## As2La4O3S6 in Iba2, No. 45, (110) surface plane, S termination above As, S and La
r2SCAN results
surface energy γ: 0.49 J m-2